Simulation summary

the reaction Nb(CH3)2Cl2* → Nb(CH3)2Cl* + Cl* on Si-terminated NbSi2(10-12) by r2SCAN+rVV10//rev-vdW-DF2 (remark: this method puts whole depositions too far uphill; the surface itself rearranges) -> reaction energy (each species adsorbed separately) -0.63 eV